Computed values

* In3GaSn in P21/m: r2SCAN L* 95, color coordinate a* 0.00, colour coordinate b* 0.00, CIELAB chroma C* 0.00